At the r2SCAN level, a neutral As vacancy (site 7 of 8) in In7AlAs8 (space group R3m) (48-atom cell) shows a maximum spin magnetic moment on a single atom of 0.098 Bohr magnetons.
According to PBEsol, a neutral yttrium-on-zinc antisite (Y(Zn)) in hexagonal Hf2YZn6 (space group P6/mmm, #191) (calculated in a cell of 27 atoms) has a mean density of states in a window of roughly ±0.4 eV centred on EF of 0.560 states/eV per atom.
At the r2SCAN+rVV10 level, a nickel atom occupying an aluminum lattice site (Ni(Al)) (next to 9 Al and 3 Mo) in rhombohedral Al5Mo (space group R-3c, #167) (on 1 of 40 sublattice sites) shows a mean density of states in a window of roughly ±0.4 eV centred on EF of 0.224 states/eV per atom.
At the TM level, the (0 0 1) face of tetragonal Br2Cr (space group P4_2/mnm, #136) (9.4 Å thin film) (remark: doubtful: it includes the strain energy of another functional's geometry) shows a specific surface energy of 0.63 J m⁻².
At the PBEsol level, a scandium atom occupying a barium lattice site (Sc(Ba)) in hexagonal BaSe3Ta (space group P6_3/mmc, #194) (on 1 of 6 sublattice sites) shows a ΔE_sub of 2.01 eV.
At the HSE06 level, the (0 1 0) face of monoclinic O6SbScSr2 (8.5 Å thin film) shows a specific surface energy of 1.37 J m⁻².
At the r2SCAN level, the (1 0 0) face of orthorhombic AlAu2Ba6 (space group Fmmm, #69) (5.7 Å thin film) shows an average nearest-neighbor distance ⟨dNN⟩ of 3.264 Å, a film thickness (nucleus to nucleus) of 3.133 Å and a minimum interatomic distance of 3.191 Å.
At the LDA level, the (11-20) surface of KScS2 (space group R-3m) (9.5 Å film) (remark: doubtful: it includes the strain energy of another functional's geometry) shows a specific surface energy of 0.80 J m⁻².